First-principles data

crystal, case, theory, remark, harm. freq. [1/cm]
(101)-oriented alpha-cristobalite SiO2 with 4.9 Q3 Si-OH surface sites per nm², "band of the rock of CH2 bonded to two C (the higher in wavenumber of 2 such; one mode per cell) at the reacting site after the step Ru(chd)(CO)3 → Ru(chd)(CO)2* + CO (chd = 1,3-cyclohexadiene), in-plane cell area of 1.6 nm²", r2SCAN+rVV10, such values missed their lab check in r2SCAN+rVV10; the product may have lower forms, 1043